When Bi2ZrO5 [P42] is calculated with r²SCAN+rVV10, the net magnetization is 0.00 μB per atom.
When CsNiCoF$_6$ [Imma, orthorhombic] is calculated with r²SCAN+U, the net magnetization is 0.22 μB per atom.
When Ba$_3$B$_2$ [I4/mmm, tetragonal] is calculated with r²SCAN (remark: the magnetic order is undecided), the net magnetization is 0.03 μB per atom.
When CaPd$_2$O$_2$(SeO$_4$) [P2$_1$/m, monoclinic] is calculated with r²SCAN, the net magnetization is 0.00 μB per atom.
When MgB2O4 [Cmce] is calculated with r²SCAN, the net magnetization is 0.00 μB per atom.
We ran r²SCAN+rVV10 on Zn$_2$Sn$_2$As$_3$P [P1, triclinic] and found that its net magnetization is 0.00 μB per atom.
We ran r²SCAN+U on NiPdF4 [P21/c] and found that its net magnetization is 0.00 μB per atom.
When Fe$_4$Os [I4/mmm, tetragonal] is calculated with r²SCAN, the net magnetization is 0.00 μB per atom.
When ScIn$_3$O$_3$ [P$\bar{3}$, trigonal] is calculated with r²SCAN, the net magnetization is 0.00 μB per atom.
We ran r²SCAN on D019 Mn3Ga [P63/mmc] and found that its net magnetization is 0.96 μB per atom. Experiment gives Mn3Ga (P63/mmc) a saturation moment per atom of 0.015 μB (Ni3Sn type (D0_19), 0 K, from saturation magnetization).
We ran r²SCAN+U+rVV10 on Bi$_2$Co$_2$O$_5$ [Pnc2, orthorhombic] and found that its net magnetization is 0.00 μB per atom.
We ran r²SCAN+U on NiPd2O3 [Cccm] and found that its net magnetization is 0.00 μB per atom.
When Y$_4$CoSi$_2$ [Pnma, orthorhombic] is calculated with r²SCAN, the net magnetization is 0.00 μB per atom.
When Ti$_7$V$_6$N$_{12}$ [R$\bar{3}$, rhombohedral] is calculated with r²SCAN, the net magnetization is 0.00 μB per atom.
We ran HSE06 on beryllium phosphorus nitride [I$\bar{4}$2d, tetragonal] and found that its net magnetization is 0.00 μB per atom.
When Cr$_2$Co$_3$H$_6$ [C2/m, monoclinic] is calculated with r²SCAN, the net magnetization is 0.00 μB per atom.
When Zn$_2$Co$_3$IrS$_8$ [P4$_3$32, cubic] is calculated with r²SCAN, the net magnetization is 0.00 μB per atom.
We ran r²SCAN on Zr$_3$MoN$_6$ [Pnma, orthorhombic] and found that its net magnetization is 0.00 μB per atom.
When MnFe$_2$Pd [P4/nmm, tetragonal] is calculated with r²SCAN, the net magnetization is 1.46 μB per atom.
We ran r²SCAN on BaMg$_2$Sn [P4/nmm, tetragonal] and found that its net magnetization is 0.00 μB per atom.
We ran r²SCAN+rVV10 on Nb$_2$SeS$_2$ [Cmcm, orthorhombic] and found that its net magnetization is 0.00 μB per atom.
We ran r²SCAN on Hf$_2$Ti$_2$Pd [I4/mmm, tetragonal] and found that its net magnetization is 0.00 μB per atom.
When Mg3GeO5 [P21/m] is calculated with r²SCAN, the net magnetization is 0.00 μB per atom.
When ScZr$_8$Co$_9$Ni$_3$Sn$_9$ [P31m, trigonal] is calculated with r²SCAN, the net magnetization is 0.06 μB per atom.
When IrCuSi$_2$ [Pmn2$_1$, orthorhombic] is calculated with r²SCAN, the net magnetization is 0.00 μB per atom.
We ran r²SCAN+rVV10 on WFeBi2 [P4/nmm] (remark: the magnetic order is undecided) and found that its net magnetization is 0.68 μB per atom.
When SrAlO$_2$F [P2$_1$/m, monoclinic] is calculated with r²SCAN, the net magnetization is 0.00 μB per atom.
When Mo5O14Cl2 [Cm] is calculated with r²SCAN, the net magnetization is 0.00 μB per atom.
When C$_4$P$_2$F$_{12}$ [P$\bar{1}$, triclinic] is calculated with r²SCAN+rVV10, the net magnetization is 0.00 μB per atom.
When K$_4$LiSn$_2$N$_3$ [P4$_1$2$_1$2, tetragonal] is calculated with r²SCAN, the net magnetization is 0.10 μB per atom.
We ran r²SCAN on Ba$_3$Sn$_3$N$_4$ [C2/m, monoclinic] and found that its net magnetization is 0.00 μB per atom.
When NiCu$_2$GeP$_4$ [Cm, monoclinic] is calculated with r²SCAN+rVV10, the net magnetization is 0.00 μB per atom.